compound; symmetry; method; remark; result
Cu2Cl3 (copper chloride); Cc, #9; r2SCAN+U; -; E above hull 50 meV/atom
CoAlF5 (cobalt aluminum fluoride); Immm, #71; r2SCAN+U; -; "E above hull 42 meV/atom; crystallographic density Dx 3.71 g cm⁻³"
VCr3Al2; P4mm; r2SCAN; -; E above hull 36 meV/atom
AuIn5 intermetallic; C2/m, #12; r2SCAN; -; E above hull 81 meV/atom
Mn2ZnGa; P4/mmm; r2SCAN; -; E above hull 36 meV/atom
V4Al5 intermetallic; I4/mmm, #139; r2SCAN; -; E above hull 112 meV/atom
Rb8I3Cl4; C2/m, #12; r2SCAN+rVV10; -; "E above hull 61 meV/atom; cohesive energy (E_coh) 2.92 eV per atom; crystallographic density Dx 2.99 g cm⁻³; formation energy E_f calculated with spin–orbit coupling (SOC) -1.834 eV per atom"
In2Sn intermetallic; R-3m, #166; r2SCAN; -; E above hull 43 meV/atom
La6BiAs4 (lanthanum bismuth arsenide); Cmcm, #63; r2SCAN+rVV10; -; "E above hull 0.0 meV/atom; cohesive energy (E_coh) 5.24 eV per atom; electronic density of states at the Fermi level N(EF) 0.42 per eV per atom; unrenormalised electronic heat capacity coefficient 11.0 mJ/(mol K²); crystallographic density Dx 6.39 g cm⁻³; formation energy E_f calculated with spin–orbit coupling (SOC) -1.588 eV per atom"
ZrP5 (zirconium phosphide); P21/m, #11; r2SCAN; -; E above hull 82 meV/atom
MgIn6Ga2 intermetallic; Immm, #71; r2SCAN; -; E above hull 85 meV/atom
Ti2Mn3Ru; P63/mmc; r2SCAN; -; E above hull 118 meV/atom
Ca5Si2Bi2; Cmce; r2SCAN+rVV10; -; "E above hull 104 meV/atom; cohesive energy (E_coh) 3.63 eV per atom; electronic density of states at the Fermi level N(EF) 0.48 per eV per atom; unrenormalised electronic heat capacity coefficient 10.08 mJ/(mol K²); crystallographic density Dx 4.32 g cm⁻³; formation energy E_f calculated with spin–orbit coupling (SOC) -0.762 eV per atom"
Co2Pt7; Fmmm; r2SCAN; -; E above hull 1 meV/atom
BaLaRh4 intermetallic; F-43m, #216; r2SCAN; -; E above hull 21 meV/atom
Rb4NpO6 (rubidium neptunium oxide); R-3c, #167; r2SCAN; -; "E above hull 83 meV/atom; cohesive energy (E_coh) 4.30 eV per atom; crystallographic density Dx 4.89 g cm⁻³"
In6GaSn intermetallic; P-1, #2; r2SCAN; -; E above hull 57 meV/atom
CrFeRh2 intermetallic; Pmmm, #47; r2SCAN; -; E above hull 35 meV/atom
PdIn4 intermetallic; P4/mmm, #123; r2SCAN; -; E above hull 51 meV/atom
Cr2Rh3Cu intermetallic; P4/mmm, #123; r2SCAN; -; E above hull 40 meV/atom
In9Sn2Bi; P4/mmm; r2SCAN; -; E above hull 87 meV/atom
NaNpI4 (sodium neptunium iodide); C2/m, #12; r2SCAN+rVV10; -; E above hull 43 meV/atom
HoVO3 (holmium vanadium oxide); P21/c, #14; r2SCAN+U; 4f levels left out; "E above hull 0.0 meV/atom; crystallographic density Dx 7.90 g cm⁻³; non-4f contribution to the total magnetic moment 0.00 μB per formula unit"
K2AgCoF6 (potassium silver cobalt fluoride); C2/m, #12; r2SCAN+U; -; "E above hull 2 meV/atom; crystallographic density Dx 3.97 g cm⁻³"
Y6Pt2AsSe3; C2/m, #12; r2SCAN; -; "E above hull 43 meV/atom; cohesive energy (E_coh) 5.64 eV per atom; electronic density of states at the Fermi level N(EF) 0.25 per eV per atom; unrenormalised electronic heat capacity coefficient 7.2 mJ/(mol K²); crystallographic density Dx 6.95 g cm⁻³; formation energy E_f calculated with spin–orbit coupling (SOC) -1.753 eV per atom"
K8Br4Cl3; C2/m; r2SCAN+rVV10; -; "E above hull 34 meV/atom; cohesive energy (E_coh) 3.09 eV per atom; crystallographic density Dx 2.31 g cm⁻³"
VW2Al intermetallic; P42/mmc, #131; r2SCAN; -; E above hull 40 meV/atom
La4ZnN2 (lanthanum zinc nitride); Cmcm, #63; r2SCAN; -; "E above hull 96 meV/atom; cohesive energy (E_coh) 4.74 eV per atom; electronic density of states at the Fermi level N(EF) 0.64 per eV per atom; unrenormalised electronic heat capacity coefficient 10.57 mJ/(mol K²); crystallographic density Dx 6.46 g cm⁻³"
CaIn4Ga2 intermetallic; P4/nbm, #125; r2SCAN; -; E above hull 14 meV/atom
Ca6ON2F3; C2/m, #12; r2SCAN; -; "E above hull 77 meV/atom; cohesive energy (E_coh) 4.80 eV per atom"
Mn3AlO6 (manganese aluminum oxide); P-1, #2; r2SCAN+U; -; "E above hull 89 meV/atom; electronic density of states at the Fermi level N(EF) 0.11 per eV per atom; unrenormalised electronic heat capacity coefficient 2.6 mJ/(mol K²); crystallographic density Dx 4.37 g cm⁻³"
Sc8RhCu2; C2/m; r2SCAN; -; E above hull 4 meV/atom